First-principles data

Lu2IrCo (P4/mmm), at 5 GPa
functional: DFT (r2SCAN)
net moment: 0.14 μB per atom

Fe₃Co₃Pd₂ (P4mm, no. 99), pressurized to 6 GPa
functional: TM
net moment: 1.77 μB per atom

La₆GdSe₈ (Fm3̄m, no. 225), under biaxial strain of -3.6% in the (001) plane
functional: DFT (PBEsol)
net moment: 0.45 μB per atom

RbGdTe₂ (R3̄m, no. 166)
functional: DFT (PBEsol)
net moment: 1.75 μB per atom

Li₂SrCrO₄ (I4̄2m, no. 121)
functional: LC-ωPBE
net moment: 0.25 μB per atom

Cs₃RbRhO₄ (Cm, no. 8)
functional: DFT (PBEsol)
net moment: 0.33 μB per atom

Sr4CrFeO6 (C2/m)
functional: r2SCANh
net moment: 0.17 μB per atom

Fe₄TiSnO₈ (I4̄m2, no. 119)
functional: PBE+U
net moment: 0.00 μB per atom